Simulation summary

Calculations on the (1 1 2) facet of Ta2NiRhBe2 intermetallic (space group Cmcm) (no spin) with r²SCAN yield a workfunction of 4.2 eV.
Calculations on the (0 4 1) facet of hafnium tungsten boride HfW2B3 (space group Cmcm) with r²SCAN yield a workfunction of 4.2 eV.
Calculations on D019 Mg0.25Cd0.75(0001) (space group P6_3/mmc) with r2SCAN+rVV10 yield a workfunction of 4.1 eV.
With r²SCAN, we obtain for the (20-21) facet of ScGa3Al2 intermetallic (space group P-3m1) a workfunction of 4.2 eV.
With r²SCAN, we obtain for the (1 1 0) facet of Mn8CoNiPt6 intermetallic (space group Cmcm) a workfunction of 4.8 eV.
Calculations on the (11-20) facet of Mg2CoNi3 intermetallic (space group P6_3/mmc) with r²SCAN yield a workfunction of 4.0 eV.
With LDA, we obtain for the (10-10) facet of lanthanum tin selenide La5Sn3Se (space group P6_3/mcm) a workfunction of 4.1 eV.
With r2SCAN+rVV10, we obtain for the (3 1 0) facet of Nb3V intermetallic (space group Fm-3m) a workfunction of 3.8 eV.
Calculations on Hf2N2Te(0001) (space group P-3m1) with r2SCAN+rVV10 yield a workfunction of 5.0 eV.
Calculations on the (10-16) facet of zirconium tantalum carbide Zr3Ta8C7 (space group P-3m1) with GGA-PBEsol yield a workfunction of 4.2 eV.
Calculations on the (1 0 0) facet of MnOs2 intermetallic (space group P2/m) with r²SCAN yield a workfunction of 4.6 eV.
With r²SCAN, we obtain for the (2 0 1) facet of ScNiIn intermetallic (space group Pmma) (no spin) a workfunction of 3.8 eV.
Calculations on B20 AlPt(2 0 1) with r²SCAN yield a workfunction of 4.6 eV.
Calculations on the (2 1 1) facet of nickel rhodium arsenide NiRhAs (space group P4/nmm) (no spin) with r2SCAN+rVV10 yield a workfunction of 4.9 eV.
Calculations on the (10-16) facet of magnesium rhodium telluride Mg2RhTe3 (space group P6_3/mmc) with r²SCAN yield a workfunction of 4.1 eV.
With r2SCAN+rVV10, we obtain for the (011) surface of Sr2BiO4 (space group Pbam) a workfunction of 3.6 eV.
Calculations on the (01-11) facet of tungsten boride WB3 (space group P-3m1) with r²SCAN yield a workfunction of 5.1 eV.
Calculations on C49 Ge2Ti(1 3 1) with GGA-PBEsol yield a workfunction of 4.5 eV.
Calculations on the (100) surface of ThRu2Si2 (space group Fddd) with r²SCAN yield a workfunction of 4.1 eV.
With r²SCAN, we obtain for antiperovskite Mn3NNi(1 1 0) (space group Pm-3m) a workfunction of 3.6 eV.
Calculations on L12 MgPt3(1 1 1) with r²SCAN yield a workfunction of 4.8 eV.
Calculations on the (0 1 0) facet of nickel aluminum silicide Ni3Al2Si3 (space group Pmmn) (no spin) with r²SCAN yield a workfunction of 4.9 eV.
With r²SCAN, we obtain for the (112) surface of LaYPd5Si2 (space group P4/mmm) a workfunction of 4.0 eV.
With r²SCAN, we obtain for the (14-50) facet of Lu6MgPt7 intermetallic (space group R-3) a workfunction of 3.6 eV.